Calculated properties

Task: estimate the PBEsol ΔSCF on r²SCAN+rVV10 geometries result for an O atom (bonded to H and O, and to Ga of the surface) of intact adsorbed H2O2 on clean GaN(10-10) surface (coverage 1.01 per nm²) (remark: not checked against measurements; at best metastable, as a reacted form is lower; less sure, as electrons probably drifted into a level that the hole pulls down).
Answer: O 1s binding energy shift relative to the O atom bonded to H and O in gas-phase H2O2 -1.33 eV

Task: estimate the HSE06 ΔSCF on r²SCAN geometries result for an O atom (neighbours Ga at 1.86 Å (which has 4 O), Ga at 1.89 Å (4 O), Ga at 2.06 Å (4 O); H at 2.28 Å; 2.28 Å from the defect) at interstitial H (charge -1; as H on metal; nearest metals Ga at 1.7 Å, Ga at 1.8 Å, Ga at 2.6 Å, Zn at 2.7 Å and In at 3.1 Å) in In-Ga-Zn oxide (amorphous, 1:4:1 metal atomic ratio) (remark: not checked against measurements; a learned potential made the glass; usually not the lowest form at this charge; without the cell's charged background, about 0.2 eV higher per unit of positive charge).
Answer: O 1s chemical shift in binding energy, referenced to the average of all O sites in the defect-free film -0.18 eV

Task: estimate the r²SCAN ΔSCF result for an O atom (neighbours Ga at 1.83 Å (which has 4 O), Ga at 1.90 Å (5 O), Zn at 2.02 Å (3 O); 3.66 Å from the defect) at an O vacancy holding one H (charge -1; as H on metal; the missing O was bonded to 1 In, 1 Ga and 1 Zn; nearest metals Ga at 1.8 Å, Zn at 2.1 Å, In at 2.6 Å, Zn at 3.0 Å and Ga at 3.2 Å) in In-Ga-Zn oxide (amorphous, 1:2:1 metal atomic ratio) (remark: not checked against measurements; a learned potential made the glass; it may ionize in a larger cell; metals trap two of the electrons, and in HSE06 such forms are almost never as stable as charge +1; without the cell's charged background, about 0.2 eV higher per unit of positive charge).
Answer: O 1s chemical shift in binding energy, referenced to the average of all O sites in the defect-free film -0.95 eV

Task: estimate the r²SCAN ΔSCF on r²SCAN+rVV10 geometries result for an O atom (in Cl2HOTi; bonded to H and Ti, and to Ti of the surface) of the adsorbed product of the step O-TiCl3* + H2O → O-TiCl2(OH)* + HCl (earlier: TiCl4 binds at O-H and loses Cl as HCl) on hydroxylated anatase TiO2(001), with 4.7 terminal OH per nm² (coverage 0.78 per nm²) (remark: its lab check passed, but had no case like this; the real surface's full reconstruction is left out; the product may have lower forms).
Answer: ΔEB(O 1s) relative to the substrate line 1.71 eV and O 1s core-level shift excluding final-state screening, relative to the same line of the substrate 0.37 eV

Task: estimate the HSE06 ΔSCF on r²SCAN+rVV10 geometries result for an O atom (in a molecule with no bond to the surface; bonded to H and C; donating an H bond to N) of intact adsorbed iPrOH on amorphous Si3N4 with 4.3 NH2 and 4.3 NH per nm² (coverage 0.86 per nm²) (remark: not checked against measurements; one small patch, and a learned potential made the glass; the surface is metastable, as it has a lower form).
Answer: O 1s core-level shift (CLS) vs. O bonded to H and C in gas-phase iPrOH -2.30 eV

Task: estimate the r²SCAN ΔSCF result for an O atom (bonded to 2 Hf at 2.00 to 2.09 Å and 1 Ti at 2.02 Å; 2.7 Å from the defect's centre; 2.0 Å into the monoclinic HfO2(010) from the electrode's outer plane) at an O vacancy (2.2 Å into the monoclinic HfO2(010) from the electrode's outer plane) in a stack of monoclinic HfO2(010) between TiN(001) electrodes (remark: atoms' shifts narrowly missed their lab check; one small model of the interface; the stack has a lower, rebuilt form; the shift's zero is unsure by a few tenths of an eV).
Answer: O 1s core-level shift relative to the mean binding energy 3 to 5.5 Å from the metal in defect-free monoclinic HfO2(010) -0.65 eV

Task: estimate the r²SCAN ΔSCF result for an O atom (of a hydroxyl; neighbours In at 2.10 Å (which has 5 O), In at 2.27 Å (6 O); H at 0.981 Å; 0.98 Å from the defect) at interstitial H (charge +1; as a hydroxyl; nearest metals In at 2.6 Å, In at 2.6 Å, In at 2.6 Å, In at 2.7 Å and In at 2.8 Å) in amorphous In2O3 (remark: a learned potential made the glass; without the cell's charged background, about 0.2 eV higher per unit of positive charge).
Answer: O 1s chemical shift in binding energy, referenced to the average of all O sites in the defect-free film 1.26 eV

Task: estimate the LAK ΔSCF on r²SCAN geometries result for an O atom (bonded to 2 Hf at 1.95 to 1.99 Å and 1 W at 2.15 Å; 2.0 Å from the defect's centre; 2.2 Å into the monoclinic HfO2(010) from the electrode's outer plane) at an O vacancy (3.9 Å into the monoclinic HfO2(010) from the electrode's outer plane) in a stack of m-HfO2(010) between two W(110) contacts (5.6 extra O/nm²) (remark: atoms' shifts narrowly missed their lab check; one small model of the interface; includes a wider rearrangement of the stack; the shift's zero is unsure by a few tenths of an eV).
Answer: O 1s core-level shift relative to the mean binding energy 3 to 5.5 Å from the metal in defect-free monoclinic HfO2(010) -0.34 eV

Q: What does HSE06 ΔSCF on r²SCAN geometries give for the O atom (of those within 4 Å) whose 1s level changes most at an O vacancy holding one H (charge -1; with two electrons trapped on metals) in In-Ga-Zn oxide (amorphous, 3:1:2 metal atomic ratio) (remark: not checked against measurements; a learned potential made the glass; without the cell's charged background, about 0.2 eV higher per unit of positive charge; most sites may ionize in a larger cell; some sites aren't minima in HSE06; some sites include a lasting rearrangement of the glass; most sites are probably less stable than at charge +1)?
A: The O 1s BE shift vs. the defect-free film's O mean (average of 22 sites) is -0.41 eV, the Eb(O 1s, lowest of 22 sites) − Eb(O 1s, defect-free film mean) is -1.01 eV, the O 1s binding energy minus its mean over O atoms in the defect-free film, highest of 22 sites is 0.71 eV, the average O 1s binding energy of the 4 sites bonded to 2 In and 1 Ga minus the average for O in the defect-free film is -0.06 eV, the ΔEB(O 1s) relative to the O average in the defect-free film (mean of the 3 sites coordinated to 2 In, 1 Ga and 1 Zn) is -0.20 eV and the average O 1s binding energy of the 3 sites bonded to 2 In and 1 Zn minus the average for O in the defect-free film is -0.82 eV.

Q: What does r²SCAN ΔSCF give for an O atom (neighbours Ga at 1.81 Å (which has 4 O), Zn at 1.93 Å (4 O), Zn at 1.98 Å (5 O); 3.11 Å from the defect) at an O vacancy holding one H (charge -1; as H on metal; the missing O was bonded to 2 Ga and 1 Zn; nearest metals Zn at 1.7 Å, Ga at 1.9 Å, Zn at 2.5 Å, Zn at 3.0 Å and Ga at 3.1 Å) in amorphous gallium-zinc oxide (1:1 Ga:Zn) (remark: not checked against measurements; a learned potential made the glass; metals trap two of the electrons; includes a lasting rearrangement of the glass; without the cell's charged background, about 0.2 eV higher per unit of positive charge)?
A: The O 1s chemical shift in binding energy, referenced to the average of all O sites in the defect-free film is -0.64 eV.

Task: estimate the HSE06 ΔSCF on r²SCAN+rVV10 geometries result for an O atom (in C4H10AlO; bonded to C and Al, and to Al of the surface) of the adsorbed product of the step O-H* + AlMe2(OiPr) → O-AlMe(OiPr)* + CH4 on α-Al2O3(0001) chlorinated to 5.1 terminal Cl and 5.1 bridging OH per nm² (coverage 0.73 per nm²) (remark: not checked against measurements; the product may have lower forms).
Answer: O 1s core-level shift (CLS) referenced to the O with bonded neighbors C and Al in the free Me2Al(OiPr) molecule 1.91 eV

Task: estimate the HSE06 ΔSCF result for an O atom (bonded to 1 Al at 1.76 Å and 2 In at 2.00 to 2.15 Å; 4.5 Å from the defect's centre; 2.0 Å into the amorphous InGaZnO4 from the interface) at an O vacancy with added 2 Cl (charge +2; 1.2 Å into the amorphous InGaZnO4 from the interface) in a stack of amorphous Al2O3 on amorphous InGaZnO4 (remark: atoms' shifts narrowly missed their lab check; one small model of the interface; includes a wider rearrangement of the stack).
Answer: O 1s XPS peak shift toward higher binding energy from the average position inside the amorphous InGaZnO4 before the defect is introduced -0.25 eV